Si0.5Ge0.5(100)-(2×1), with one Cl on each dimer atom, I atom (in H2ISi; bonded to Si) of reacted SiH2I2 (split into ClH2ISi (with Cl from the slab, with no bond to the surface) and I (on Ge)), coverage 0.82 per nm²
functional: PBEsol ΔSCF on r²SCAN+rVV10 geometries
remark: not checked against measurements; one random arrangement of the alloy; other products may be lower
I 3d5/2 BE shift (reference: I attached to Si in SiH2I2 vapor): -0.95 eV

hydroxylated wurtzite ZnO(0001) surface with 5.6 OH per nm² in bridge sites, I atom (in I3Sn; bonded to Sn, and to Zn of the surface; one of 2 alike) of the adsorbed product of the step O-H* + SnI4 → O-SnI3* + HI, surface coverage 0.92 nm⁻²
functional: r²SCAN ΔSCF on r²SCAN+rVV10 geometries
remark: not checked against measurements; the slab has an unscreened polarization field; the product may have lower forms
I 3d5/2 BE shift (reference: I attached to Sn in SnI4 vapor): -3.38 eV
I 3d5/2 CLS in the initial-state approximation, relative to I bonded to Sn in isolated SnI4 molecules: -2.22 eV
final-state component ΔE_final of the I 3d5/2 shift from I bonded to Sn in SnI4 gas: -1.16 eV